Computed values

We ran r2SCAN+rVV10 shifted to the HSE06 gap on CrSCl (Pmmn) and found that its refractive index at long wavelengths is 2.61, its electronic permittivity is 6.81, its refractive index at 589 nm is 3.24, its birefringence at long wavelengths is 0.647, its birefringence at 589 nm is 1.820 and its onset of direct absorption at 1 per μm is 1.88 eV.